Calculated properties

1. Y3PO3 in P-1, triclinic, neutral native oxygen interstitial (O_i), 28-atom host supercell, chemical potentials taken from the elemental phases: LDA (remark: doubtful: it includes the strain energy of another functional's geometry) formation energy -3.65 eV
2. bismuth oxyselenide (Bi2O2Se) in I4/mmm, tetragonal, cadmium atom occupying a bismuth lattice site (Cd_Bi), 1 out of 10: PBEsol substitution energy 1.11 eV